1. (101) surface of α-cristobalite SiO₂ with 4.9 Q³ silanols/nm², band of the bend of OH bonded to Si (mixed with the Si-O stretch of OH bonded to Si; the higher in wavenumber of 2 such; one mode per cell) at the reacting site before the step O-HfCl3* + iPrOH → O-HfCl2(OiPr)* + HCl (earlier: HfCl4 binds at O-H and loses Cl as HCl), 1.6 nm² cell: rev-vdW-DF2 (remark: not checked against measurements) IIR per cell (E ⊥ surface) 63 km/mol
2. β-Si3N4(0001) with 6.0 NH2 and 6.0 NH per nm², band of the skeletal bend at CH bonded to two C (mixed with the C-C stretch of CH bonded to two C; the highest in wavenumber of 3 such; 2 modes per cell) at the reacting site after the step N-H* + SiPh(OMe)3 → N-SiPh(OMe)2* + MeOH, 1.5 nm² cell: DFT-PBEsol (remark: not checked against measurements; the product may have lower forms; rough, from few k-points) in-plane infrared intensity Ix + Iy per cell 4.8 km/mol
3. otherwise H-saturated Si(111) surface, band of the antisymmetric deformation of GeH3 bonded to Si (4 modes per cell) at the reacting site after the step Ge2H6(g) → GeH3* + GeH3* (at two neighbouring top atoms (bare Si and bare Si)), 1.2 nm² cell: DFT-PBEsol (remark: not checked against measurements; the product may have lower forms) IIR per cell (E ⊥ surface) 0.3 km/mol
4. hydroxylated α-Al₂O₃(0001) slab bearing 15.3 bridging OH per square nanometer of surface, band of the C-C stretch of CH3 bonded to C (mixed with the rock of CH3 bonded to C; one mode per cell) at the reacting site after the step O-H* + Ru(EtCp)2 → O-Ru(EtCp)* + EtCpH, 1.4 nm² cell: r2SCAN+rVV10 (remark: not checked against measurements; the product may have lower forms) IIR per cell (E ⊥ surface) 0.0 km/mol
5. Mo(110) with no preadsorbed species, band of the rock of CH3 bonded to N (mixed with the antisymmetric N-C stretch of CH3 bonded to N; the 4th highest in wavenumber of 4 such; one mode per cell) at the reacting site before the step NMe2* → NMe* + CH3* (earlier: NMe2 is adsorbed alone), 1.1 nm² cell: r2SCAN+rVV10 (remark: not checked against measurements) IIR per cell (E ⊥ surface) 0.0 km/mol
6. amorphous InGaZnO₄ surface model (OH coverage = 6.9 nm⁻²), band of the bend of OH bonded to Ga (the higher in wavenumber of 2 such; one mode per cell) at the reacting site before the step O-GaMe2* + H2O → O-GaMe(OH)* + CH4 (earlier: GaMe3 binds at O-H and loses Me as CH4), 1.2 nm² cell: DFT-PBEsol (remark: not checked against measurements; one small patch, and a learned potential made the glass; noisy force constants; rough, from few k-points) in-plane infrared intensity Ix + Iy per cell 120 km/mol
7. Ru(0001) with hcp-site O at one-quarter-monolayer coverage in a (2×2) arrangement, band of the W-O stretch of O bonded to Ru and W (one mode per cell) at the reacting site after the step WF6 → WF5* + F*, 1.0 nm² cell: rev-vdW-DF2 (remark: not checked against measurements; the product may have lower forms) IIR per cell (E ⊥ surface) 23 km/mol
8. aminated monoclinic HfO₂(001) with 3.8 bridging NH₂ and 3.8 bridging OH per nm², band of the scissor of NH2 bonded to two Hf (one mode per cell) at the reacting site after the step N-H* + MoO2Cl2 → N-MoO2Cl* + HCl, 1.1 nm² cell: r2SCAN+rVV10 (remark: not checked against measurements; the product may have lower forms) IIR per cell (E ⊥ surface) 13 km/mol